Calculated properties

a C9H4MnN2O4(001) slab (P21/c) (terminated by H (out of CH2) over N (out of NH), C, H (out of NH), C, N, CH (out of CH2) and C, from the bulk band edges) was studied in r2SCAN+rVV10, where its ionisation energy equals 5.95 eV.
A hydrogen interstitial in Pd3P2S8 (P-3m1) (growth conditions most conducive to defect formation) was studied in r2SCAN+rVV10 with HSE06 band edges (remark: further charges may be stable), where its formation energy at the VBM for charge state +1 equals -0.08 eV, its formation energy at the VBM for charge state 0 equals 1.79 eV and its formation energy at the VBM for charge state -1 equals 3.50 eV.
A magnesium atom occupying a lanthanum lattice site in perovskite LaInO3 was studied in r2SCAN with HSE06 band edges, where its transition level ε(0/-) measured from the VBM equals 0.77 eV and its transition level ε(0/-) measured down from the CBM equals 3.54 eV.
Within DFT-HSE06, a BaPO3F(100) slab (P21/c) (terminated by Ba over O, from the bulk band edges) is found to have a conduction band minimum below the vacuum level of -0.60 eV.
Within DFT-r2SCAN, a Sc2ZrN(001) slab (Immm) (terminated by Sc over ZrN) is found to have a surface energy σ of 1.39 J/m².
A chromium atom occupying a tin lattice site in BaAu2SnS4 (C2221) was studied in r2SCAN+rVV10 with HSE06 band edges (remark: further charges may be stable), where its emission bandwidth at 300 K for hole capture by a center of charge -1 equals 0.35 eV.
Within DFT-r2SCAN, the (111) surface of Mg3N2 (Ia-3) (ending in 3 Mg over 3 Mg and 6 Mg) is found to have an occupied surface-state energy referenced to the valence band top of 0.23 eV, an energy of the lowest unoccupied surface state below the CBM of 0.80 eV and an azimuthally averaged tensile surface stress of 0.9 N/m.
A scandium atom occupying a calcium lattice site in fluorite CaF2 (growth conditions most conducive to defect formation) was studied in r2SCAN with HSE06 band edges, where its energy of defect formation with the Fermi level at the gap centre equals -2.10 eV.
Within r2SCAN+rVV10, a Cd4Te3Se(110) slab (P-43m) (terminated by Cd over 2 Te, from the bulk band edges) is found to have a conduction band minimum below the vacuum level of 4.61 eV.
a BaSrAuAs(331) slab (F-43m) (terminated by half a plane of Au over Ba, from the bulk band edges) was studied in r2SCAN+rVV10, where its ionisation energy equals 3.18 eV.
A silicon atom occupying a nitrogen lattice site in gamma-TaON (4i position, fractional coordinates 0.05, 0, 0.86) was studied in r2SCAN with HSE06 band edges (remark: further charges may be stable), where its emission bandwidth at 300 K for hole capture by a center of charge -1 equals 0.42 eV.
A nitrogen atom occupying an oxygen lattice site in triclinic BiNbO4 (2i position, fractional coordinates 0.42, 0.45, 0.23) was studied in DFT-HSE06, where its transition level ε(3+/2+) measured from the VBM equals 0.62 eV and its transition level ε(3+/2+) measured down from the CBM equals 3.22 eV.
A silicon atom occupying a nitrogen lattice site in Li8N2Te (I41md) (growth conditions most conducive to defect formation) was studied in r2SCAN with HSE06 band edges (remark: further charges may be stable), where its energy of defect formation with the Fermi level at the gap centre equals 3.86 eV.
Within DFT-r2SCAN, a neutral copper vacancy in quadruple perovskite LaCu3Ru4O12 (Cu-rich conditions) is found to have an unrelaxed defect formation energy of 1.72 eV and a Δμ_tot of 3 μ_B.
Sn on In's site in ScInS2 (R-3m) (in the growth that favours it most) was studied in r2SCAN with HSE06 band edges, where its formation energy at the VBM for charge state +1 equals 0.55 eV, its formation energy at the VBM for charge state 0 equals 1.28 eV, its formation energy at the VBM for charge state -1 equals 1.85 eV, its formation energy at the VBM for charge state -2 equals 2.35 eV and its formation energy at the VBM for charge state -3 equals 2.75 eV.
Within DFT-r2SCAN, a Ba2MgO3(001) slab (C2/c) (terminated by O over Ba) is found to have an occupied surface-state energy referenced to the valence band top of 0.39 eV, an energy of the lowest unoccupied surface state below the CBM of 0.48 eV and an azimuthally averaged tensile surface stress of 0.6 N/m.